When IrCrCl6 (C2) is calculated with r²SCAN+U+rVV10 shifted to the HSE06 gap, the n(589 nm, E ⊥ ab) is 2.09, the n (E ∥ b, λ = 589 nm) is 2.26 and the refractive index for 589 nm light polarised parallel to the a-axis is 2.26.
When MoSn2NaF8 (P-1) is calculated with r²SCAN+U shifted to the HSE06 gap, the index of refraction at 24° to the a-axis for a wavelength of 589 nm is 1.70, the n(589 nm) at 45° from c is 1.74 and the n (λ = 589 nm, E at 54° to b) is 1.75.
We ran r²SCAN shifted to the HSE06 gap with spin–orbit coupling on Bi2Ca2Sr (P-3m1) and found that its n⊥c (λ = 589 nm) is 3.62 and its refractive index at 589 nm for light polarized along c is 3.94.
We ran r²SCAN+U shifted to the HSE06 gap on Sr2NiIrO6 (P1) and found that its n (λ = 589 nm, E at 51° to b) is 2.95, its n(589 nm) at 56° from c is 3.00 and its index of refraction at 26° to the a-axis for a wavelength of 589 nm is 3.26.